DFT results

Formula  Symmetry  Functional  Result
As2 O5  C2/c, no. 15  DD-RSH-CAM with spin-orbit coupling  calculated smallest vertical gap relative to the band gap Eg, both from DD-RSH-CAM 0.01 eV
Cl6 O1 Si2  C2/c, no. 15  r2SCAN+rVV10  hole self-trapping energy 0.56 eV; STH level depth 1.71 eV
N32 Si21 Ti3  P-6, no. 174  HSE  formation energy -1.20 eV/atom
K2PbI4  Pbam  HSEsol  formation energy -1.23 eV/atom